Simulation summary

When an O atom (neighbours Zn at 1.92 Å (which has 3 O), Zn at 1.93 Å (3 O), Zn at 1.93 Å (4 O), Zn at 2.28 Å (4 O); 3.29 Å from the defect) at an O vacancy (charge +1; the missing O was bonded to 4 Zn; nearest metals Zn at 1.8 Å, Zn at 2.3 Å, Zn at 2.5 Å, Zn at 2.7 Å and Zn at 3.1 Å) in amorphous Ga-Zn-O with Ga:Zn = 1:5 is calculated with LAK on r²SCAN geometries (remark: a learned potential made the glass; it may ionize in a larger cell; this form is never the stable one in HSE06), the s-projected atomic spin population (PAW sphere) is 0.004 electrons and the p-projected spin density integrated over the atomic PAW sphere is 0.034 electrons.
When the reaction Al(N(CH3)2)3* + TiCpCl3* → Al(N(CH3)2)3Cl* + TiCpCl2* on Al-terminated Al3Ti(110) is calculated with rev-vdW-DF2 (remark: this method puts whole depositions too far uphill), the surface reaction energy ΔE, each adsorbate in its own cell is -0.72 eV.
When bis(2,4-dimethylpentadienyl)ruthenium adsorbed on a full inhibitor layer of acetic acid (bound by AcOH + NH2* → C2H3O2* + NH3; 4.3 per nm²) on a-Si3N4 slab terminated by NH2 (4.3 nm⁻²) and NH (4.3 nm⁻²) (supercell area of 1.16 nm²) is calculated with optB88-vdW//r²SCAN+rVV10 (remark: not checked against measurements; one patch of a glass that a learned potential made; the slab has a lower form), the E_ads of the molecule (negative = bound) is -1.03 eV.
We ran r²SCAN+rVV10 on an O atom (bonded to H and C, and to Ti of the surface) of intact adsorbed hexafluoroacetylacetone (enol) on clean C54 TiSi2(001) surface (coverage 0.64 × 10¹⁴ cm⁻²) (remark: the thin slab distorts; the surface is metastable, as it has a lower form) and found that its d_O-H is 0.97 angstrom, its d_O-C is 1.47 angstrom, its d(O–Ti_surf) is 2.22 angstrom and its height h above the top non-H atom of the adsorbate-free slab is 2.0 angstrom.